Simulation summary

When Cd2Hg3Te5 in I-4m2 is calculated with PET-OMat-S+D3(BJ) (machine-learned potential), the elastic stiffness c44 is 18.03 GPa, the isotropic Poisson ratio (VRH) is 0.364, the speed of sound (longitudinal, polycrystalline) is 2.813 km/s, the polycrystalline transverse sound velocity is 1.302 km/s and the θD from elastic constants is 133.5 K. When As₄Te₃ in No. 166 is calculated with SevenNet-l3i5 (machine-learned potential), the elastic stiffness c44 is 10.92 GPa, the isotropic Poisson ratio (VRH) is 0.306, the speed of sound (longitudinal, polycrystalline) is 2.519 km/s, the polycrystalline transverse sound velocity is 1.331 km/s and the θD from elastic constants is 146.3 K. We ran SevenNet-0 (machine-learned potential) on TlBiSTe in No. 160 (at the lattice parameters of KBiSTe) and found that its elastic stiffness c44 is 10.58 GPa, its isotropic Poisson ratio (VRH) is 0.314, its speed of sound (longitudinal, polycrystalline) is 2.272 km/s, its polycrystalline transverse sound velocity is 1.183 km/s and its θD from elastic constants is 123.0 K. We ran MACE-MPA-0 (machine-learned potential) on Ru₂Ir₂Co in No. 160 and found that its elastic stiffness c44 is 147.3 GPa, its isotropic Poisson ratio (VRH) is 0.258, its speed of sound (longitudinal, polycrystalline) is 5.923 km/s, its polycrystalline transverse sound velocity is 3.384 km/s and its θD from elastic constants is 468.1 K. When Pd8Ag in I4/mmm is calculated with EAM (force field), the elastic stiffness c44 is 66.66 GPa, the isotropic Poisson ratio (VRH) is 0.384, the speed of sound (longitudinal, polycrystalline) is 4.539 km/s, the polycrystalline transverse sound velocity is 1.968 km/s and the θD from elastic constants is 268.8 K. We ran MACE-MPA-0 (machine-learned potential) on W2N in P-31m and found that its elastic stiffness c44 is 125.2 GPa, its isotropic Poisson ratio (VRH) is 0.358, its speed of sound (longitudinal, polycrystalline) is 4.861 km/s, its polycrystalline transverse sound velocity is 2.283 km/s and its θD from elastic constants is 329.3 K. When Ga₃Sc₂In₂N₇ in No. 139 is calculated with PET-OMat-S (machine-learned potential), the elastic stiffness c44 is 133.4 GPa, the isotropic Poisson ratio (VRH) is 0.242, the speed of sound (longitudinal, polycrystalline) is 6.998 km/s, the polycrystalline transverse sound velocity is 4.080 km/s and the θD from elastic constants is 599.2 K. We ran SevenNet-0 (machine-learned potential) on BaCuZnAl in No. 160 and found that its elastic stiffness c44 is 12.15 GPa, its isotropic Poisson ratio (VRH) is 0.328, its speed of sound (longitudinal, polycrystalline) is 3.565 km/s, its polycrystalline transverse sound velocity is 1.802 km/s and its θD from elastic constants is 207.4 K.